First-principles data

At the r2SCAN+rVV10 shifted to the HSE06 gap level, K2ScNpS4 in P2/m shows a n(589 nm, E ⊥ ab) of 2.21, a refractive index n$_b$ at 589 nm of 3.06 and a refractive index at 589 nm for light polarized along a of 3.23. At the r2SCAN shifted to the HSE06 gap level, Cd$_4$GeS$_6$ in Cc shows a refractive index n$_b$ at 589 nm of 2.47, a principal index of refraction at λ = 589 nm with vibration direction 19° from c of 2.48 and a n (λ = 589 nm, E at 39° to a) of 2.49. According to r2SCAN+rVV10 shifted to the HSE06 gap, Na2MgZnBi2 in Ibam has a refractive index at 589 nm for light polarized along a of 4.26, a refractive index n$_b$ at 589 nm of 4.35 and a refractive index n in the crystallographic c direction at λ = 589 nm of 4.31. According to r2SCAN shifted to the HSE06 gap, Rb$_3$Na$_2$RhF$_9$ in P$\bar{3}$m1 has an ordinary refractive index at 589 nm of 1.57 and a refractive index n in the crystallographic c direction at λ = 589 nm of 1.67. According to r2SCAN shifted to the HSE06 gap, SrCa(OH)$_2$Br$_2$ in P3m1 has an ordinary refractive index at 589 nm of 1.75 and a refractive index n in the crystallographic c direction at λ = 589 nm of 1.76. According to r2SCAN+rVV10 shifted to the HSE06 gap, BaAl$_2$S$_4$ in P4/nbm has an ordinary refractive index at 589 nm of 2.10 and a refractive index n in the crystallographic c direction at λ = 589 nm of 2.14. At the r2SCAN shifted to the HSE06 gap level, OsRbO4F in No. 12 shows a n (λ = 589 nm, E at 8° to a) of 1.76, a refractive index n$_b$ at 589 nm of 1.77 and a refractive index (589 nm, nearly ⊥ ab plane) of 1.78. At the r2SCAN+U shifted to the HSE06 gap level, Rb$_2$V$_4$O$_9$ in P4$_2$/m shows an ordinary refractive index at 589 nm of 1.84 and a refractive index n in the crystallographic c direction at λ = 589 nm of 1.99. At the r2SCAN shifted to the HSE06 gap with spin–orbit coupling level, IrAsCl2 in No. 156 shows an ordinary refractive index at 589 nm of 2.79 and a refractive index n in the crystallographic c direction at λ = 589 nm of 2.56. At the r2SCAN+rVV10 shifted to the HSE06 gap level, Ba$_2$NpS$_4$ in Pbam shows a refractive index at 589 nm for light polarized along a of 2.31, a refractive index n$_b$ at 589 nm of 2.35 and a refractive index n in the crystallographic c direction at λ = 589 nm of 2.46. According to r2SCAN shifted to the HSE06 gap, CuZnF5 in C2/c has an index of refraction at 589 nm along a principal axis tilted 43° from b of 1.86, an index of refraction at 589 nm along a principal axis tilted 47° from b of 1.92 and a principal index of refraction at λ = 589 nm with vibration direction 23° from c of 2.06. At the r2SCAN shifted to the HSE06 gap level, Cs$_2$CaNb$_2$O$_7$ in I4/mmm shows an ordinary refractive index at 589 nm of 2.09 and a refractive index n in the crystallographic c direction at λ = 589 nm of 2.15.